According to TASK, Cd3BeS4 in I-42m (ε_[110] = -1%, uniaxial) has a mean electron effective mass of 0.25 m_e.
According to BEEF-vdW, C8H2Cl4O4 in C2/m (at 4.5 GPa) has a mean electron effective mass of 2.38 m_e.
According to hybrid DFT (HSE06), Cu2CaSe2 in P-3m1 has a mean electron effective mass of 0.15 m_e.
At the DFT (r2SCAN) level, 2H-TaLiS2 in P6_3/mmc (ε_[1-100] = -1.5%, uniaxial) (remark: doubtful) shows a mean electron effective mass of 0.49 m_e.
According to vdW-DF2, SrZnO2 (strontium zinc oxide) in R-3m (under biaxial strain of +2% in the (10-10) plane) has a mean electron effective mass of 0.47 m_e.
At the hybrid DFT (HSE06) level, β-tin selenide (under biaxial strain of -1.5% in the (001) plane) shows a mean electron effective mass of 0.17 m_e.
At the DFT-PBEsol level, K2CdSnI6 in R3 (-1% biaxial strain in the (0001) plane) shows a mean electron effective mass of 0.35 m_e.
According to rVV10, C17H15NO4 in P1 (remark: doubtful: the cell isn't fully relaxed) has a mean electron effective mass of 5.39 m_e.